Calculated properties

- MoO3(100) covered by Co2FeGa(110): r2SCAN+rVV10 closest atomic contact across the interface 1.93 Å, interface dipole (ID) -1.83 eV
- Al(111) covered by Ni2Si(100): r2SCAN+rVV10 ideal work of separation 3.56 J m⁻², closest atomic contact across the interface 2.30 Å, work function difference (Ni2Si minus Al) 0.444 eV
- Rh(111)/SnO2-ended BaSnO3(001) interface: r2SCAN+rVV10 (remark: this method failed a lab check: a work of adhesion's change between two substrates) ideal work of separation 1.95 J m⁻², Wad (capped at 2γ_metal) 1.95 J m⁻², Young contact angle θY 106 °
- Pd5B2(201) covered by HfN(100): r2SCAN+rVV10 ideal work of separation 3.00 J m⁻², closest atomic contact across the interface 2.26 Å, work function difference (HfN minus Pd5B2) -2.70 eV